First-principles data

r2SCAN run on tetragonal Na3SbS4 finished: volumetric mass density = 2.84 g/cm3, formation energy with respect to competing phases = -15 meV/atom, E_coh = 3.14 eV/atom
r2SCAN run on rhombohedral Tl2O (R-3m, rhombohedral) finished: ΔHf = -0.7 eV/atom; vs experiment: formation enthalpy -41.9 kcal/mol (298 K)
r2SCAN run on Rb9V2P4F5 (Cmme) finished: calculated energy band gap = 0.0 eV
r2SCAN run on tetragonal Ag4GeO4 (P42/nmc, tetragonal) finished: volumetric mass density = 5.23 g/cm3, formation energy with respect to competing phases = 101 meV/atom, E_coh = 3.59 eV/atom
a test of r2SCAN+U's magnetic order (no splitting calculated) run on tetragonal CaMnO3 (I4/mcm, tetragonal) finished: HSE06 mean altermagnetic band splitting = 0.000 eV
r2SCAN run on rhombohedral OsBeB3 (R3m, rhombohedral) finished: volumetric mass density = 9.08 g/cm3, E_coh = 6.00 eV/atom, density of states at the Fermi energy = 0.52 per eV per atom
r2SCAN+rVV10 run on monoclinic RbHg2Br5 (P21/m, monoclinic) finished: incompressibility = 16 GPa
r2SCAN+rVV10 run on tetragonal Zn2NCl (P-4m2, tetragonal) finished: volumetric mass density = 4.71 g/cm3, formation energy with respect to competing phases = 82 meV/atom, E_coh = 2.96 eV/atom